Calculated properties

compound & space group & case & functional & remark & net moment [μB/atom] \\
\hline
Sr2CuGe2O7 & P-421m & (100) surface, 4.1 Å film & r2SCAN & - & 0.08 \\
MnCu2Ga & Fm-3m & (110) surface, 8.3 Å film & BEEF-vdW & - & 0.96 \\
Co2PtNi3 & R-3m & - & HSE06 & doubtful: the cells may be in different spin or electronic states, so their differences needn't come from the stated change & 1.18 \\
FeCo4Al5 & P4/mmm & - & OFR2 & - & 0.02 \\
Ba2MnO4 & I4/mmm & (100)-oriented surface, 9.8 Å thin film & PBEsol & not the ground state & 0.43 \\
VO2 & Cmcm & - & PBEsol+SOC & - & 0.33 \\
ScMnSi & P4/nmm & - & r2SCAN & - & 0.78 \\
La2NiTiO6 & R-3 & (11-20) surface, 5.6 Å film & PBEsol & not the ground state & 0.20 \\
RhCo & P-3m1 & (10-10)-oriented surface, 11.3 Å thin film & HSE06 & - & 1.46 \\
Co4Ni3 & Immm & - & r2SCAN & - & 1.37 \\
Ir2Pt2Ni & C2/m & - & SOGGA & - & 0.06 \\
arsenopyrite-type FeAsSe & - & (110)-oriented surface, 11.8 Å thin film & PBEsol & - & 0.06 \\
Ti2ZrMoTe8 & P2/m & sheet, 1L & r²SCAN+rVV10 & not the ground state & 0.20 \\
Co3CuAl2 & P4mm & - & HISS & - & 0.85 \\
VCrRuGa & F-43m & (110)-oriented surface, 8.4 Å thin film & PBEsol & doubtful & 0.54 \\
VPt2SSe5 & Cm & - & r2SCAN & - & 0.11 \\
NpOI & P4/nmm & sheet, layer count 2 & LDA+U & - & 1.33 \\
Mn3Re3Cd2Ge4 & Cmmm & - & r2SCAN & - & 0.86 \\
Cr3Fe & R-3m & (0001)-oriented surface, 6.4 Å thin film & r2SCAN & doubtful & 0.81 \\
TiVC2 & - & (11-20) film, slab thickness of about 7 Å, surface indexed in the ordered cell & r2SCAN & - & 0.16 \\
LaCrSe3 & Pnma & (010)-oriented surface, 5.9 Å thin film & SOGGA & - & 0.60 \\
Fe5Ir & Cmmm & - & r2SCAN & - & 2.38 \\
CoPt2Pd & P4/mmm & (110)-oriented surface, 7.6 Å thin film & BEEF-vdW & - & 0.74 \\
In2MnHf2S6 & C2/m & - & AM05 & - & 0.45 \\
YMn2GeSi & - & (100) film, ~8 Å thick, outermost Mn replaced by Fe & HSE06 & - & 1.13 \\
Ni2Ru2Co4Si3Ge & Pm & - & LDA & - & 0.10 \\
GdTlTe2 & R-3m & - & PBEsol & - & 1.75 \\
Ir12Co2Ru & I4/m & - & r2SCAN & doubtful: two programs disagree under PBEsol & 0.30 \\
Nb4CrN5 & I4/m & (001) surface, 8.6 Å film & HSE06 & - & 0.33 \\
CsCuF3 & P4/mbm & (101)-oriented surface, 6.7 Å thin film & r²SCAN+D3(BJ) & - & 0.20 \\
MnFe2Ni3 & C2/m & (100)-oriented surface, 3.7 Å thin film & SOGGA & - & 1.95 \\
CoCrO4 & Cmcm & (110)-oriented surface, 8.9 Å thin film & r2SCAN & - & 0.67 \\